First-principles data

## iridium (No. 225), under (110)[11̄0] shear, all other stress components relaxed
DFT (r2SCAN) results
distance between the Ir-Ir neighbours that the load stretches most (at 0% shear strain): 2.718 Å
distance between the Ir-Ir neighbours that the load stretches most (at 1.4% shear strain): 2.727 Å
distance between the Ir-Ir neighbours that the load stretches most (at 3.5% shear strain): 2.743 Å
distance between the Ir-Ir neighbours that the load stretches most (at 7% shear strain): 2.770 Å
distance between the Ir-Ir neighbours that the load stretches most (at 10.5% shear strain): 2.799 Å